Calculated properties

antiperovskite Ca3SnO (space group Pm-3m), F on O's site by r2SCAN with HSE06 band edges => transition level above valence band (+1/0) 0.37 eV, transition level below conduction band (+1/0) 0.00 eV
ordered In₀.₈₇₅Ga₀.₁₂₅P (space group F4̄3m, no. 216), Va_In, site 4a at 0 0 0 by r2SCAN+rVV10 with HSE06 band edges (remark: further charges may be stable) => transition level above valence band (+1/-3) 1.16 eV, transition level below conduction band (+1/-3) 0.25 eV